Calculated properties

At the AFQMC on cohesion (against r2SCAN) level, MgGeTeO6 [P-31c] shows a ΔE$_{coh}$ (AFQMC − DFT) of -0.02 eV atom⁻¹. At the AFQMC on cohesion (against r2SCAN) level, InAuSe$_{2}$ [I$\bar{4}$2m, tetragonal] shows a ΔE$_{coh}$ (AFQMC − DFT) of 0.05 eV atom⁻¹.